Calculated properties

| Formula | Case | Functional | Remark | Result |
|---|---|---|---|---|
| unsupported 10-cation-layer slab model of the rutile (P42/mnm) TiO$_2$ (001) surface | 2×2 cell, with 4 HF taken up on each face per 84 Å² cell | one-shot HSE06 on r2SCAN+rVV10 orbitals and geometries | not checked against measurements; sensitive to the arrangement of H; one-shot gaps come out too wide in this compound; the k-mesh can miss a band edge | mean electron affinity χ of the two faces, referenced to the bulk conduction band minimum 4.38 eV |
| unsupported 6-cation-layer (100) slab cleaved from ferroelectric o-Hf$_{0.5}$Zr$_{0.5}$O$_2$ (Pca21) | polar axis c, Hf and Zr in alternate planes, with 1 × (O replaced by 2 Cl) on each face per 26 Å² cell | one-shot HSE06 on r2SCAN+rVV10 orbitals and geometries | not checked against measurements; the k-mesh can miss a band edge | EA of the positively polarized surface 3.73 eV |
| unsupported 4-cation-layer (001) slab cleaved from ferroelectric o-HfO$_2$ (Pca21) | polar axis c, 1×2 cell, with 1 × (O²⁻ added on the positive face and O²⁻ taken off on the negative face) per 52 Å² cell | r2SCAN+rVV10 | not checked against measurements; it may have no barrier to the lower form; only metastable; the k-mesh can miss a band edge | E$_{ea}$ relative to the bulk conduction-band edge (positively polarised face) 2.28 eV; χ (bulk CBM, P⁻ surface) 3.17 eV |
| c-CeO$_2$(110) (fluorite, Fm-3m, free-standing slab, 8 cation layers) | with 1 × (3 O replaced by 2 N) on each face per 42 Å² cell | HSE06 on r2SCAN+rVV10 geometries | not checked against measurements; the k-mesh can miss a band edge | mean electron affinity χ of the two faces, referenced to the bulk conduction band minimum 1.88 eV |
| free-standing (01$\bar{1}$1) film of 6 cation layers cut from hexagonal (P-3m1) La$_2$O$_3$ | indexed on a 3.9 × 3.9 × 6.1 Å cell, 2×1 cell, with 1 × (3 O replaced by 2 N) on each face per 55 Å² cell | r2SCAN+rVV10 | not checked against measurements; the k-mesh can miss a band edge | mean electron affinity χ of the two faces, referenced to the bulk conduction band minimum 0.22 eV |
| unsupported 8-cation-layer (001) slab cleaved from ferroelectric o-ZrO$_2$ (Pca21) | polar axis c, 1×2 cell, with 1 × (O²⁻ added on the positive face and O²⁻ taken off on the negative face) per 53 Å² cell | one-shot HSE06 on r2SCAN+rVV10 orbitals and geometries | not checked against measurements; the k-mesh can miss a band edge | E$_{ea}$ relative to the bulk conduction-band edge (positively polarised face) 2.55 eV |
| unsupported 6-cation-layer slab model of the rutile (P42/mnm) TiO$_2$ (110) surface | 2×1 cell, bare, doped with 1 Sr for Ti and 1 O vacancy per 38 Å² cell, dopants in the middle layers | one-shot HSE06 on r2SCAN+rVV10 orbitals and geometries | not checked against measurements; one-shot gaps come out too wide in this compound; the k-mesh can miss a band edge | higher-vacuum-level-side electron affinity 4.69 eV; electron affinity relative to the lower of the film's two vacuum levels 4.16 eV; calculated E$_{gap}$ (counting any surface states) 3.80 eV |